When the (C_Al–V_Al) defect complex in corundum (Al2O3) (charge 0, spin 1, about C1 symmetry, nucleus: O with 4 Al at 1.86 to 2.04 Å, 9.98 Å from the atom with the most spin) is calculated with r²SCAN on HSE06 geometries (remark: the ground state is unsure; in a test radical the isotropic part was over 25% off the all-electron value), the ¹⁷O hyperfine coupling (Axx + Ayy + Azz)/3 is -14.8 MHz and the anisotropic ¹⁷O hyperfine coupling constant b (A∥ = a + 2b) is -11.2 MHz.

When AlI3 on Al/Rh-terminated RhAl(110) in the presence of preadsorbed PF3 (3.0 × 10¹⁴ cm⁻²) (simulation cell of 1.01 nm² in the surface plane) is calculated with rev-vdW-DF2 (remark: a bond is so stretched that an adsorbate may be little more than its pieces; an adsorbed state may be short-lived; it may split as it lands), the minimum adsorbate–surface Al–Rh distance is 2.41 Å, the shortest bond between an Al atom of the adsorbate and an Al atom of the surface is 2.85 Å, the minimum adsorbate–surface I–Rh distance is 2.79 Å, the minimum adsorbate–surface I–Al distance is 2.84 Å and the d_Al–I of the adsorbed species is 2.50 Å.

We ran DD-PBE0 on HSE06 geometries on the (B_C–H_i) defect complex in zinc blende SiC (3C polytype, charge +1, spin 1/2, about C2v symmetry, nucleus: Si with 3 C at 1.87 to 1.88 Å and 1 B at 2.01 Å, 2.01 Å from the atom with the most spin, mean of 2 alike) (remark: probably depends on the cell's size) and found that its Voronoi spin population of the atom is 0.044 electrons.

We ran PBEsol ΔSCF on r²SCAN+rVV10 geometries on a Cl atom (in Cl3Si; bonded to Si, and to Co of the surface; one of 2 alike) of the adsorbed product of the step SiCl4 → SiCl3* + Cl* on pristine Co(0001) (adsorbate coverage of 1.19 per nm²) (remark: not checked against measurements; the product may have lower forms) and found that its Cl 2p3/2 binding energy shift relative to Cl bonded to Si in gas-phase SiCl4 (work function of the adsorbate-free surface added) is -2.65 eV.